First-principles data

At the r²SCAN level, an O atom (bonded to 1 In, 1 Ga and 1 Zn; 3.17 Å from the defect) at an O vacancy holding two H (charge 0; as two H on metals; the missing O was bonded to 2 In, 1 Ga and 1 Zn; nearest metals In at 2.0 Å, Ga at 2.3 Å, In at 2.5 Å, Zn at 2.5 Å and Zn at 3.4 Å) in low-density non-crystalline InGaZnO$_4$ (mass density 4.75 g/cm³) (remark: such values missed their lab check; a learned potential made the glass) shows a ¹⁷O C_Q of 6.25 MHz and an EFG tensor asymmetry of 0.29.